Calculated properties

- Cu2SiS3 [P21/c], (001) surface: r2SCAN specific surface energy 0.3 J m⁻²
- Ca2GeO4 [P-3m1], (20-21) surface: r2SCAN specific surface energy 1.1 J m⁻²